With PBEsol0, we obtain for rubidium-site cesium in rhombohedral Au3Bi2Na2Rb (R-3m) (1 of 4 replaced) (remark: doubtful) a theoretical widest gap near the Fermi level of 1.187 eV and a theoretical gap between filled and empty levels of 1.187 eV.
In the lab, Cu2HgSe4Sn (I-42m) shows a band gap of 0.17 eV (stannite, 300 K, direct). With HSE06, we obtain for stannite Cu2HgSe4Sn (I-42m) a theoretical widest gap near the Fermi level of 0.296 eV and a theoretical gap between filled and empty levels of 0.296 eV.
Calculations on antimony-site arsenic in tetragonal Al3InSb4 (I-42m) (dopant: As, 12.5%) with HSE06 yield a theoretical widest gap near the Fermi level of 1.343 eV and a theoretical gap between filled and empty levels of 1.343 eV.
With mBJ, we obtain for hexagonal CaO3Pd (P6_322) a theoretical widest gap near the Fermi level of 2.853 eV and a theoretical gap between filled and empty levels of 2.853 eV.